Computed values

At the PBEsol level, a substitutional Ga impurity at the Al site (8-fold site) in HfNi4Al3 (space group No. 166) (on 1 of 12 sublattice sites) shows an energy of substitution of 0.54 eV. At the r2SCAN level, the (110) AuSb surface (space group No. 225) (8.0 Å thick film) shows a theoretical electronic band gap of 0.00 eV. According to WC, BaMgLaBiO5 (space group No. 44) has a volume per atom of 15.1 A^3/atom. According to HSE06, a neutral Mg antisite on the Zr site (next to 4 Mg, 2 Sc and 6 Zr) in MgScZr2 (space group No. 25) (32-atom supercell, referenced to the pure elements) (remark: doubtful: it includes the strain energy of another functional's geometry) has a ΔEf of 0.32 eV.